First-principles data

crystal & symmetry & system & method & closest lithium–selenium distance, charge state +1 [Å] & displacement of Li from the lattice site in charge state +1 [Å] \\
\hline
MgZnSe2 & P-4m2 & Li on Mg's site, an ordered alloy & DFT-HSE06 & 2.35 & 0.43 \\